Calculated properties

| Crystal | Space group | System | Method | Remark | Highest zone-center phonon [cm⁻¹] |
|---|---|---|---|---|---|
| NaKInGaF6 | F-43m | +4.5% shear strain between [001] and [110] | GGA-PBEsol | without LO-TO splitting | 523 |